Al2HfTe5 [P-1, triclinic] by r²SCAN+rVV10 -> volume 34.0 Å^3/atom
La6Gd2O11 [P63/mmc] by r2SCAN meta-GGA -> calculated bandgap 0.50 eV